First-principles data

- zincblende Si0.5Ge0.5, Cr replacing Si (Cr(Si)), an ordered alloy, charge -1, spin 3/2, about C3v symmetry, nucleus: Ge with 3 Si at 2.37 to 2.40 Å and 1 Cr at 2.46 Å, 2.46 Å from the atom with the most spin, mean of 3 alike: HSE (remark: may be spin-contaminated; the isotropic part lacks core polarization) smallest-magnitude principal value of the ⁷³Ge hyperfine tensor 27.7 MHz, germanium-73 hyperfine tensor eigenvalue with the middle absolute value 27.7 MHz, largest-magnitude principal value of the ⁷³Ge hyperfine tensor 35.5 MHz
- C (space group Fd-3m), Ga at a substitutional site (Ga(C)), charge +1, spin 1, about C3v symmetry, nucleus: Ga with 4 C at 1.76 to 1.82 Å, part of the defect, 1.82 Å from the atom with the most spin: r2SCAN on HSE06 geometries (remark: probably depends on the cell's size; the isotropic part lacks core polarization; in a test radical the isotropic part was over 25% off the all-electron value) ⁶⁹Ga isotropic hyperfine coupling -101 MHz, anisotropic part (A∥ − a_iso)/2 of the ⁶⁹Ga hyperfine interaction -28.0 MHz
- wurtzite GaN, vacancy on the N sublattice complexed with O replacing N (V(N)–O(N)), net spin 0 μB at charge +2 and 1 μB at charge +1, in a metastable form at charge +2: HSE (remark: the pair isn't bound at some charges; from an extrapolated curve; such barriers missed their lab check, and real ones can be far lower) E_b,n (classical, CC diagram, q = +2 before capture) 0.00 eV
- Ga at the coincidence interface of Mo(110) with β-Si3N4(0001), most stable site, one solute atom per 1.05 nm², matched at 15:2 surface cells, rotated by 19.5°, Si3N4 strained by 3.6% and 1.5%: r²SCAN (remark: an idealized interface, with no sites tried inside the Si3N4) r_min(Ga–Mo) measured from the solute 2.62 Å, r_min(Ga–N) measured from the solute 3.07 Å, r_min(Ga–Si) measured from the solute 3.35 Å, Bader charge on the Ga solute atom -0.13 e, Voronoi atomic volume of segregated Ga 17.8 Å3
- monoclinic HfO2, Zr replacing Hf complexed with Lu replacing Hf (Zr(Hf)–Lu(Hf)), charge 0, spin 1/2, about C1 symmetry, nucleus: O with 2 Hf at 2.11 to 2.21 Å and 1 Lu at 2.25 Å, with the most spin: r2SCAN on HSE06 geometries (remark: in a test radical the isotropic part was over 25% off the all-electron value) a_iso(¹⁷O) -75.2 MHz, uniaxial hyperfine constant b of the oxygen-17 nucleus (A∥ = a + 2b) -96.4 MHz
- ZrN (space group Fm-3m), B trapped at a vacancy of Zr, B next to 3 N: PBEsol on rescaled r2SCAN geometries (remark: not checked against measurements) E_b of interstitial B to the vacancy (no ZPE, E_b > 0 for attraction) 2.28 eV, zero-point-corrected vacancy binding energy E_bind of interstitial B (ZPE from r2SCAN, positive when binding is favorable) 2.27 eV
- clean (100) surface of MgO, Si atom (bonded to 2 H and 2 I, and to O of the surface) of intact adsorbed SiH2I2, coverage 0.71 per nm²: r2SCAN+rVV10 bond distance R(Si–H) 1.50 Å, bond distance R(Si–I) 2.64 Å, bond length between adsorbate Si and surface O 1.69 Å, Δz above the uppermost heavy atom of the adsorbate-free surface 2.0 Å
- V_O + H near the interface of a-HfO2 on a-InGaZnO4, 2.0 Å into the amorphous InGaZnO4 from interface 2: HSE (remark: one site in one model; the passivant doesn't stay bonded at the defect; its depth differs with its charge) M_tot (spin) for charge state +3 0.00 μB, shortest interatomic distance from the H atom to a bonded neighbour, O, charge state +3 0.969 Å, atomic charge of H in the intrinsic atomic orbital basis, charge state +3 0.39 e
- polar Pca2₁ HfO2 with cation-site fractions of 6.25% Mg and 6.25% Mo, stress-free, one quasi-random Hf28Mg2Mo2O64 cell, single domain, axis 1 the long one and 3 along the polarization as counted from fluorite: GGA-PBEsol (remark: not checked against measurements) piezoelectric tensor component d33 -2.1 pm/V, piezoelectric tensor component d31 -5.4 pm/V, piezoelectric tensor component d32 -1.7 pm/V, piezoelectric tensor component d15 -4.1 pm/V, piezoelectric tensor component d24 8.8 pm/V, d33,f of a substrate-clamped film along the c axis -4.01 pm/V
- ReF6 + HCOOH → Re(HCOO)F5 + HF (gas-phase protonolysis): transition-state theory with Eckart tunneling on ωB97M-V//ωB97X-D3(BJ) (remark: this method missed its lab check on rates; strong spin-orbit coupling is left out) log₁₀[k_∞(100 °C)/(cm³ molec⁻¹ s⁻¹)] -21.1, log₁₀[k_∞(200 °C)/(cm³ molec⁻¹ s⁻¹)] -19.8, log₁₀[k_∞(300 °C)/(cm³ molec⁻¹ s⁻¹)] -18.9, log₁₀[k_∞(400 °C)/(cm³ molec⁻¹ s⁻¹)] -18.3
- Si2CN4 (space group Aea2), Cd on C's site: r²SCAN N_unpaired (q = +3) 1, N_unpaired (q = +2) 0.0, N_unpaired (q = 0) 0.0, N_unpaired (q = -2) 0.0, local magnetic moment on the Cd atom in charge state +3, within its PAW sphere 0.08 μB
- step SiICH3* → CH3* + SiI* on the tetragonal polymorph of MoSi2, (110) facet, Mo/Si-terminated: harmonic transition-state theory on RPBE//rev-vdW-DF2 decadic logarithm of the forward rate coefficient in s⁻¹ at 200 °C -7.1, decadic logarithm of the forward rate coefficient in s⁻¹ at 300 °C -3.6, decadic logarithm of the forward rate coefficient in s⁻¹ at 400 °C -1.2, log10(k_rev/s⁻¹) at 300 °C, per site at unit coverages 1.3
- non-crystalline In–Ga–Zn oxide with [In]:[Ga]:[Zn] = 2:1:3, O atom (bonded to 2 In and 2 Zn at 1.93 to 2.25 Å), defect-free, quenched sample 6: LAK on r2SCAN geometries (remark: such values missed their lab check; a learned potential made the glass; the sign means little, as η is near 1) NQCC C_Q for ¹⁷O -2.31 MHz
- amorphous In-Zn-O with In:Zn = 1:1, In atom (bonded to 5 O at 2.08 to 2.34 Å), defect-free, quenched sample 7: LAK on r2SCAN geometries (remark: such values missed their lab check, which had only other elements; a learned potential made the glass) ¹¹⁵In quadrupolar coupling constant C_Q -175 MHz
- amorphous In-Zn oxide (In:Zn = 5:1), O atom (bonded to 3 In and 1 Zn; 2.52 Å from the defect) at an O vacancy (charge 0; the missing O was bonded to 3 In; nearest metals In at 1.8 Å, In at 1.9 Å, In at 2.2 Å, Zn at 3.4 Å and Zn at 3.5 Å): LAK on r2SCAN geometries (remark: such values missed their lab check; a learned potential made the glass; it may ionize in a larger cell; includes a lasting rearrangement of the glass) NQCC C_Q for ¹⁷O -2.21 MHz
- Mo(N(CH3)2)4(g) + CH3(g) → Mo(CH3NCH2)(N(CH3)2)3(g) + CH4(g): ωB97X-D3(BJ) R_C–H (reacting bond in reactant 1) 1.10 Å, Mayer bond index for the C-H bond that reacts in the first reactant 0.95, Hirshfeld atomic charge on molybdenum in reactant 1 0.64 e, partial charge on the reacting carbon atom of the first reactant (Hirshfeld) -0.08 e